Simulation summary

[HSE06] Ca3GeBr2 (space group C2/m, no. 12): E_form = -1.39 eV atom⁻¹